Simulation summary

[DD-PBE0] KTlO (C2/m, #12), -3.6% [010] uniaxial strain: calculated direct gap Eg,dir = 2.943 eV
[AM05] InBi (indium monobismuthide) (I4/m, #87): density of states within about 0.2 eV of the Fermi energy = 0.521 states/eV per atom